{"formula": "InNaTe2", "sg": "I4/mcm", "xc": "HSE06@PBE", "computed band gap [eV]": 1.34}
{"formula": "elemental rhodium (Rh)", "case": "(111) surface plane, film 8.7 angstroms in thickness", "xc": "PW91", "average DOS within approximately ±0.2 eV of the Fermi level [states/eV per atom]": 1.738}
{"formula": "SnGaScMgN4", "sg": "Pm", "case": "Si_N (next to 1 Ga, 2 Mg and 1 Sn), 1 in every 16, with +3.6% equibiaxial strain parallel to (100) in the ordered crystal's frame", "xc": "DFT (LDA)", "M_tot per cell [μ_B]": 0.996, "maximum atom-resolved spin moment [μ_B]": 0.668}
{"formula": "NbMoS2Se2", "sg": "P-6m2", "xc": "DFT (LDA)", "remark": "doubtful", "average DOS within approximately ±0.4 eV of the Fermi level [states/eV per atom]": 0.432}
{"formula": "Ga4TeSeS2", "sg": "P3m1", "xc": "DFT (LDA)", "computed width of the largest electronic gap close to EF [eV]": 0.323, "computed ε(lowest unoccupied) − ε(highest occupied) [eV]": 0.323}
{"formula": "(001) Ag2Sc surface", "sg": "I4/mmm", "case": "film 4.5 angstroms in thickness", "xc": "DFT-PBE", "average DOS within approximately ±0.2 eV of the Fermi level [states/eV per atom]": 0.828}
{"formula": "metallic silver (Ag)", "case": "neutral C_i, calculated in a cell of 27 atoms", "xc": "DFT-r2SCAN", "remark": "doubtful", "average DOS within approximately ±0.4 eV of the Fermi level [states/eV per atom]": 0.278}
{"formula": "InAlN2", "sg": "Pmn21", "case": "(100) surface, 9.9 Å film", "xc": "DFT (LDA)", "ionisation energy [eV]": 5.87}
{"formula": "Si3GeSn2", "sg": "P3m1", "case": "Bi_Sn (site 1 of 2), doped with 25% bismuth", "xc": "DFT-PBEsol", "unit cell dimension a [angstrom]": 4.136, "c lattice constant [angstrom]": 10.46, "⟨dNN⟩ (dopant site, 4-fold coordination) [angstrom]": 2.823, "ΔV/V (per-atom volumes) [%]": 3.400}
{"formula": "MgCdS2", "sg": "P3m1", "case": "(11-20) surface, 8.2 Å film", "xc": "PBE0@PBE", "electron affinity (EA) [eV]": 3.22}
{"formula": "(010) GeSnO4 surface", "sg": "Cmmm", "case": "film 9.8 angstroms in thickness", "xc": "SevenNet-l3i5 (machine-learned potential)", "E_surf [J m⁻²]": 1.00}
{"formula": "rocksalt zirconium(III) nitride", "case": "neutral Vac_Zr, N-rich limit, 32-atom supercell", "xc": "MACE-MPA-0 (machine-learned potential)", "formation enthalpy [eV]": -0.59}
{"formula": "Cd3Zn5S8", "sg": "P3m1", "case": "Mg substituting for Zn (site 1 of 5), 1 in 15", "xc": "DFT-PBEsol", "computed width of the largest electronic gap close to EF [eV]": 1.293, "computed ε(lowest unoccupied) − ε(highest occupied) [eV]": 1.293}
{"formula": "(100) AlGa4As5 surface", "sg": "Imm2", "case": "film 6.0 angstroms in thickness", "xc": "HSE06@PBE", "ionisation energy [eV]": 5.43}
{"formula": "Zn8Se3STe4", "sg": "I-4m2", "xc": "PET-OMAD-S (machine-learned potential)", "bulk modulus K [GPa]": 56}
{"formula": "Na2Bi2SO3", "sg": "Imm2", "xc": "MACE-MPA-0 (machine-learned potential)", "highest Γ-point phonon frequency of the simulation cell [cm⁻¹]": 386.3}